Within r2SCAN, RuZn5 in Cmmm is found to have a net moment of 0.0 μB per atom.
monoclinic NbTe₃O₉ in Cc, no. 9 was studied in r2SCAN, where its net moment equals 0.0 μB per atom.